{"compound": "α-cristobalite SiO2(101) with 4.9 single silanols per nm²", "system": "band of the Si-H stretch of SiH3 bonded to O (the lower in wavenumber of 2 such; one mode per cell) at the reacting site before the step O-SiH3* + H2O → O-SiH2(OH)* + H2 (earlier: SiH3(NiPr2) binds at O-H and loses NiPr2 as HNiPr2), 1.6 nm² cell", "method": "rev-vdW-DF2", "mean bond distance of the stretching bonds [Å]": 1.497}
{"compound": "H/Si(100)-(2×1) at 1 ML coverage (one H on each dimerized Si)", "system": "band of the Si-H stretch of SiH bonded to three Si (one mode per cell) at the reacting site before the step Si-H* + HfCl4 → Si-Cl* + HfHCl3, 1.2 nm² cell", "method": "DFT (PBEsol)", "mean bond distance of the stretching bonds [Å]": 1.506}